First-principles data

formula	system	theory	remark	lowest principal component of the activation elastic dipole tensor, transition state minus the orientation average of the ground state (positive if the crystal expands) [eV]	second-largest eigenvalue of the migration dipole tensor P$_{sad}$ − ⟨P$_{gs}$⟩, ground state averaged over its orientations, positive sign for dilation [eV]	highest principal value of the activation elastic dipole tensor (saddle point minus orientation-averaged ground state, positive for expansion) [eV]
α-CaF$_{2}$	tin diffusing interstitially, path: the lowest for long-range travel, charge 0	DD-r²SCAN	depends on the cell's size; a rival form or path lies close; not checked against measurements	-3.5	0.1	15.6